First-principles data

HSE03 run on magnesium mercury telluride Mg₃HgTe₄ (space group Pm) finished: computed band gap = 1.7 eV
HSE06 hybrid DFT run on intermetallic CaScTiPt₂ (space group I4̄m2) finished: computed band gap = 0.0 eV